First-principles data

## BaIr2In5 (Immm), (100) surface, 10.9 Å film
optPBE-vdW results
mean density of states in a window of roughly ±0.2 eV centred on EF: 0.566 states/eV per atom

## hexagonal Zn₂IrSr (P6₃/mmc), zinc-site lithium, 1 of 16 replaced
PBEsol results
substitutional energy: 0.42 eV